Within B1WC, HfCu2Se3 (P21/m) is found to have a median energy of optical transitions of 4.563 eV.

A neutral vacant W site (Va_W) in tungsten tetrachloride (C2/m) (40-site supercell) was studied in r²SCAN+rVV10, where its total spin moment per cell equals 0.000 μB.

Within LDA, Se substituting for O in Sc6Al2O (Fm-3m) (1 in 4) is found to have a near-Fermi-level density of states (DOS, window half-width ≈ 0.4 eV) of 1.002 states/eV per atom.

PtCo2 (Pnma) was studied in LDA, where its near-Fermi-level density of states (DOS, window half-width ≈ 0.4 eV) equals 1.214 states/eV per atom, its spin polarization near the Fermi level equals -46.87 % and its max. atomic spin moment m_s equals 1.700 μB.